First-principles data

formula  case  theory  remark  E^f (q = 0) [eV]
one added water molecule (whole or as two hydroxyls) in amorphous In-Ga oxide (In:Ga = 3:1)  at a site beside a void where it rests at charge 0 as two hydroxyls, with O bonded to Ga at 1.85 Å, In at 2.14 Å, and O bonded to In at 2.13 Å, In at 2.63 Å, Fermi level at the conduction band minimum, against water vapour  HISS  a learned potential made the glass; not checked against measurements, and a related check on crystals missed; without dispersion; one site in one model  -0.98